Calculated properties

TiZrSrBaO$_{6}$ in Pmmm by optB88-vdW+U (remark: doubtful: it includes the strain energy of another functional's geometry) -> mixing energy relative to Ba$_{2}$ZrTiO$_{6}$ and Sr$_{2}$ZrTiO$_{6}$ in the P4/mmm structure 3.138 meV atom⁻¹